formula  space group  system  method  remark  substitution energy E_sub [eV]
Cd1 Hg1 Te2  #156  S_Te (site 4 of 6), 1 of 24 replaced  BLYP  doubtful: it includes the strain energy of another functional's geometry  0.1
Li3N  P6/mmm  C substituting for N, 1 in 8  r2SCAN meta-GGA  -  4.0
orthorhombic MgGeN2  #33  Au_Mg, 1 of 8 replaced  HSE06 hybrid DFT  -  5.7
B2 Ca1 Pd1 Pt6 Sr2  #12  Al_Pt, 1 of 18 replaced  DFT (PBEsol)  doubtful  0.7
RuCd2C6N6  P-31m  As substituting for N, 1 in 18  r2SCAN meta-GGA  doubtful: the cell isn't fully relaxed  3.3
L21 NbRu<sub>2</sub>Al  -  Bi substituting for Al, 1 in 8  PET-OMat-S (machine-learned potential)  -  3.4
Sb5 Sr8 Te1  #82  Ba_Sr (site 1 of 2), 1 of 16 replaced  r2SCAN meta-GGA  -  0.0
Au1 Br4 K2  #123  Ca_K, 1 of 8 replaced  HSE06 hybrid DFT  -  -1.7
Al1 In5 N1 P5  #1  C_N, 1 of 4 replaced  PBEsol+D3  doubtful: it includes the strain energy of another functional's geometry  2.7
Ru2PtAl3  Cmmm  Cd substituting for Al (14-fold site), 1 in 12  DFT (PBEsol)  -  2.8
CuInS2  R3m  Cl substituting for S (next to 1 Cu and 3 In), 1 in 14  DFT (PBEsol)  -  1.0
La6 S2 Sb1 Te3  #12  Se_S, 1 of 6 replaced  MACE-MPA-0 (machine-learned potential)  -  0.2